Eu₅Pt₂ (space group C2/c)
functional: r2SCAN
E_form: -0.74 eV/atom

Ca₂F₇Rb₃ (space group I4/mmm)
functional: r2SCAN
volumetric mass density: 3.46 g/cc
signed distance to the hull of all other phases (positive above): 4 meV per atom
crystal binding energy relative to isolated atoms: 4.62 eV/atom

inverse spinel O₄SnZn₂ (space group Imma)
functional: HSE06
net magnetic moment μ: 0.00 Bohr magnetons per atom

CaGeN₂ (space group R3̄m)
functional: r2SCAN
compression modulus: 177 GPa

F₅KTe(111) surface (space group Pbcm)
functional: r²SCAN+rVV10
surface energy: 0.24 J/m2

SrPdGa3 (space group Cmcm), (011) surface
functional: PBEsol
work function φ: 3.80 eV

CrGaO₃ (space group P2₁/m)
functional: r²SCAN+U+rVV10
volumetric mass density: 5.00 g/cc
signed distance to the hull of all other phases (positive above): 94 meV per atom

MgP₂ (space group Pna2₁), Ta incorporated on the P sublattice (Ta_P)
functional: the study of a defect (r²SCAN, against HSE06's band edges)
defect formation enthalpy at mid-gap EF under the growth conditions most favourable to the defect: 4.46 eV
defect formation energy at mid-gap on the lowest-energy site under the most favorable growth conditions: 4.46 eV

MgCdZn2Te4 (space group I-4), neutral Zn vacancy
functional: r2SCAN
ΔM_tot per vacancy: 0.00 μ_B

MnScSi (space group P6̄2m), double counting: fixed, kelvin: 600
functional: r²SCAN+DMFT at 600 K with a fixed double counting
magnetic-ion contribution to the states at the poorer edge of the DMFT gap (0 if there is no gap or a wide band sets it): 0.00 %

La₂O₇SrW (space group P2₁/c)
functional: HSE06
calculated VBM–CBM gap: 4.51 eV

alpha-LiAlO2 (space group R-3m), no spin
functional: r2SCAN
volumetric mass density: 3.42 g/cc
crystal binding energy relative to isolated atoms: 5.68 eV/atom
experiment: LiAlO2 (α, R-3m): density 3.41 g/cm³

InLa₃O₆ (space group Cmc2₁)
functional: r2SCAN
ion-clamped dielectric constant: 4.21
frequency of the softest optical mode at the Brillouin-zone center: 57 1/cm
max. Gamma-point phonon frequency (incl. LO/TO splitting): 610 1/cm

LaMg₂Ni₉(0001) surface (space group R3̄m)
functional: r2SCAN
surface energy: 1.89 J/m2

Ge₂Se₃ (space group P2₁/c)
functional: DD-RSH-CAM with spin-orbit coupling
calculated VBM–CBM gap: 2.13 eV
experiment: Ge2Se3 (amorphous): optical gap 1.8 eV

Au₂Ba₂In (space group C2/c)
functional: r2SCAN
volumetric mass density: 8.49 g/cc
signed distance to the hull of all other phases (positive above): 28 meV per atom
crystal binding energy relative to isolated atoms: 3.39 eV/atom
density of states at the Fermi level: 0.62 per eV per atom